Crystal & Space group & System & Functional & Remark & Electron effective mass [electron masses] & experiment \\
\hline
tetragonal Ge3 O6 Ti1 & P4/mmm & - & DFT-LDA & - & 0.25 & - \\
tetragonal ordered SrHf$_{0.5}$Zr$_{0.5}$O$_{3}$ & P4/mmm & - & DFT-LDA & - & 0.47 & - \\
high-temperature clinoenstatite (MgSiO$_{3}$) & C2/c & - & GGA-PBE & - & 0.43 & - \\
TlNa2AgO2 & I4mm & - & GGA-PBE & - & 1.02 & - \\
rhombohedral ordered Ga$_{0.5}$Al$_{0.5}$As$_{0.5}$Sb$_{0.5}$ & R3m & - & GGA-PBE & doubtful: the gap is so narrow that the bands may be inverted & 0.05 & - \\
4H-SiC & - & +1.5% biaxial strain in the (0001) plane & GFN1-xTB (tight binding) & - & 0.55 & unstrained SiC (4H, P63mc): electron mass 0.4 m_e (per valley with 3 valleys, used for Richardson constant on (0001)) \\
2H-PbI$_{2}$ & P$\bar{3}$m1 & - & DFT-LDA & - & 0.29 & - \\
rhombohedral O9 Sr3 W2 & R$\bar{3}$c & - & DFT-LDA & - & 3.11 & - \\
monoclinic Ge1 O5 Sr1 Ti1 & P2$_{1}$/c & -1.2% biaxial strain in the (001) plane & GGA-PBEsol & - & 1.03 & - \\
rhombohedral La1 O12 Pb3 Ta3 & R3m & - & GGA-PBEsol & - & 0.69 & - \\
rhombohedral ordered Ga$_{0.5}$Al$_{1.5}$O$_{3}$ & R3 & +1.6% biaxial strain in the (0001) plane & GGA-PBE & - & 0.35 & - \\
tetragonal Bi1 Ca2 Nb1 O6 & I4/m & - & r²SCAN & - & 0.64 & - \\